{"formula": "Zr2Sn", "sg": "P4/nmm", "xc": "PET-OMat-S (machine-learned potential)", "volume [A^3/atom]": 23}